{"compound": "amorphous SiO2 layer between (110)-oriented molybdenum electrodes with an added O coverage of 1.8 nm⁻²", "system": "heterointerface 2", "method": "LAK", "remark": "one small model of the interface; the same calculation in HSE06 failed its lab check on electron barriers", "valence band offset between the electrode Fermi level and the oxide VBM [eV]": 3.90}
{"compound": "a-InGaZnO (In:Ga:Zn = 2:1:2)", "system": "In atom (bonded to 5 O and 1 H; to 6 O without the defect; 2.16 Å from the defect) at an O vacancy holding two H (charge 0; as two H on metals; the missing O was bonded to 2 In, 1 Ga and 1 Zn; nearest metals Zn at 1.9 Å, In at 2.2 Å, Ga at 2.3 Å, In at 2.6 Å and Zn at 3.1 Å)", "method": "LAK on r2SCAN geometries", "remark": "such values missed their lab check, which had only other elements; a learned potential made the glass; includes a lasting rearrangement of the glass", "¹¹⁵In C_Q [MHz]": -220}
{"compound": "O atom elimination from SOF upon gas-phase electron capture to leave the SF⁻ anion", "method": "B2GP-PLYP-D3(BJ)//ωB97X-D3(BJ)", "remark": "not checked against measurements", "0 K thermochemical threshold energy [eV]": 3.12}
{"compound": "gas-phase addition MoO2(acac)2 + NH3 → MoO(acac)2(NH2)(OH)", "system": "acac: acetylacetonate", "method": "transition-state theory with Eckart tunneling on ωB97M-V//ωB97X-D3(BJ)", "remark": "not checked against measurements; may be far slower at low pressure", "log10 of the high-pressure-limit rate constant (cm³ molecule⁻¹ s⁻¹) at 100 °C": -33.0, "log10 of the high-pressure-limit rate constant (cm³ molecule⁻¹ s⁻¹) at 200 °C": -29.1, "log10 of the high-pressure-limit rate constant (cm³ molecule⁻¹ s⁻¹) at 300 °C": -26.5, "log10 of the high-pressure-limit rate constant (cm³ molecule⁻¹ s⁻¹) at 400 °C": -24.6}
{"compound": "CH3O overlayer on Mo(111)", "system": "surface cell area 1.2 nm²", "method": "rev-vdW-DF2", "work function Φ at 6.7 nm⁻² [eV]": 2.87, "layer-averaged Bader charge of the adsorbates at a surface density of 6.7 nm⁻² [e]": -0.63, "work function Φ at 8.3 nm⁻² [eV]": 3.00, "layer-averaged Bader charge of the adsorbates at a surface density of 8.3 nm⁻² [e]": -0.59, "work function Φ at 10.0 nm⁻² [eV]": 3.00, "layer-averaged Bader charge of the adsorbates at a surface density of 10.0 nm⁻² [e]": -0.58}
{"compound": "the gas-phase dissociation SeO2Br → SeOBr + O", "method": "PBE0-D3(BJ)//ωB97X-D3(BJ)", "remark": "not checked against measurements", "D_0 [eV]": 2.43}
{"compound": "a-InGaZnO (In:Ga:Zn = 2:3:1)", "system": "In atom (bonded to 6 O; 3.59 Å from the defect) at an O vacancy holding two H (charge +2; as one H on metal and a hydroxyl; the missing O was bonded to 1 In and 2 Ga; nearest metals Ga at 2.0 Å, In at 2.0 Å, Ga at 2.5 Å, Zn at 3.5 Å and Ga at 3.5 Å)", "method": "LAK on r2SCAN geometries", "remark": "such values missed their lab check, which had only other elements; a learned potential made the glass; the sign means little, as η is near 1", "¹¹⁵In C_Q [MHz]": -107}
{"compound": "gas-phase reaction SiCl3 → SiCl2 + Cl", "method": "ωB97M(2)//PBE0-D3(BJ)", "bond dissociation enthalpy at 298 K [kJ mol⁻¹]": 267.9}